We ran r2SCAN on Sr2IO6 (space group P4/mnc) and found that its formation energy is -1.65 eV per atom.
We ran r2SCAN on CaCu8In3 (space group R3m) and found that its formation energy is -0.10 eV per atom.
When the aluminum silicide Al₄Si (space group I4/m) is calculated with r2SCAN, the formation energy is 0.12 eV per atom.
We ran r2SCAN on ScMgPt intermetallic (space group Cmcm) and found that its formation energy is -0.94 eV per atom.
We ran r2SCAN+U on CaMn(SeO₄)₂ (space group R3̄) and found that its formation energy is -1.51 eV per atom.
We ran r2SCAN on ZnSc₄N₂S (space group P6̄m2) and found that its formation energy is -1.62 eV per atom.
We ran r2SCAN+rVV10 on La6RhBi2 (space group P-62m) and found that its formation energy is -0.78 eV per atom.
When BaAl₂Se₂S₂ (space group Cccm) is calculated with r2SCAN+rVV10, the formation energy is -1.62 eV per atom.
When Sr2Pd4Ga3Sb (space group P-4m2) is calculated with r2SCAN, the formation energy is -0.76 eV per atom.
When Y2MnIr3 (space group R-3m) is calculated with r2SCAN, the formation energy is -0.83 eV per atom.
We ran r2SCAN+rVV10 on the thallium tin selenide Tl₂Sn₃Se₆ (space group C2/m) and found that its formation energy is -0.43 eV per atom.
When the barium copper thorium sulfide BaCuThS₄ (space group P2₁/m) is calculated with r2SCAN, the formation energy is -1.79 eV per atom.
We ran r2SCAN on ZrPt₂Au intermetallic (space group I4̄m2) and found that its formation energy is -0.88 eV per atom.
We ran r2SCAN+rVV10 on BiClF₂ (space group Cmcm) and found that its formation energy is -2.18 eV per atom.
We ran r2SCAN on the calcium copper aluminum germanide Ca₂Cu₄AlGe₃ (space group P4̄m2) and found that its formation energy is -0.39 eV per atom.
We ran r2SCAN+rVV10 on C₆H₁₈B₃Cl₆N₃Si₃ (space group R3c) and found that its formation energy is -0.64 eV per atom.
We ran r2SCAN+rVV10 on C6H11O5N (space group P1) and found that its formation energy is -0.55 eV per atom.
We ran r2SCAN on Na2Ti3O7-type Li₂Ti₃O₇ and found that its formation energy is -3.08 eV per atom.
When Rh₂GeP (space group Pmc2₁) is calculated with r2SCAN, the formation energy is -0.69 eV per atom.
We ran r2SCAN+rVV10 on the cesium gold aluminum bromide CsAuAl₂Br₈ (space group R3̄) and found that its formation energy is -1.20 eV per atom.
When the scandium aluminum silicide ScAl₂Si₂ (space group P3̄m1) is calculated with r2SCAN, the formation energy is -0.32 eV per atom.
When PdAuTe3 (space group P21/m) is calculated with r2SCAN+rVV10, the formation energy is -0.13 eV per atom.
We ran r2SCAN on Mg₄Ag₂In₃ intermetallic (space group P1̄) and found that its formation energy is -0.11 eV per atom.
When Dy₂Cu(SO₄)₂(TeO₃)₂ (space group P1̄) is calculated with r2SCAN+U, the formation energy is -2.10 eV per atom.
We ran r2SCAN on ZrFe₃Zn₉ intermetallic (space group C2/m) and found that its formation energy is -0.07 eV per atom.
We ran r2SCAN+rVV10 on Po (space group R3̄m) and found that its formation energy is 0.00 eV per atom.
When C₁₃H₂₁NaO₄ (space group P1) is calculated with r2SCAN+rVV10, the formation energy is -0.42 eV per atom.
When the lithium lanthanum aluminum hydride Li₂LaAlH₈ (space group P1̄) is calculated with r2SCAN, the formation energy is -0.39 eV per atom.
We ran r2SCAN+rVV10 on Fr2RuCl6 (space group Fm-3m) and found that its formation energy is -1.58 eV per atom.
We ran r2SCAN on NaOsO₂F₂ (space group P2₁/c) and found that its formation energy is -1.97 eV per atom.
We ran r2SCAN+U+rVV10 on NaMnICl₂ (space group P2₁/m) and found that its formation energy is -1.49 eV per atom.
We ran r2SCAN on Ca₃Ni₈Pt intermetallic (space group R3̄m) and found that its formation energy is -0.26 eV per atom.